DFT results

Q: What does HSE06-D3(BJ)//r2SCAN+rVV10 with a ωB97M-V cluster correction give for the reaction O-Si(SiCl3)Cl2* + glycol → O-Si(SiCl3)Cl(OCH2CH2OH)* + HCl (co-reactant's ligand exchange; following O-H* + Si2Cl6 → O-Si(SiCl3)Cl2* + HCl; the grafted Si is bonded to one O of the surface; SiCl3 = trichlorosilyl) on α-cristobalite SiO₂(101) with a single-silanol surface concentration of 4.9 × 10¹⁴ cm⁻² (1.63 nm² cell) (remark: not checked against measurements)?
A: The adsorption energy before reaction (negative if bound) is -0.99 eV, the reaction energy (from the separated reactants to the separated products) is -0.39 eV, the reaction energy (from the separated reactants to the adsorbed products, before desorption) is -0.86 eV and the desorption energy of the gaseous product is 0.46 eV.